Q: What does RPBE at r2SCAN's lattice give for sulfur on the carbon site in 4H-carborundum (4H, q = +2, point group C3v)?
A: The average distance between the defect S atom and 4 neighboring Si atoms is 2.184 Å.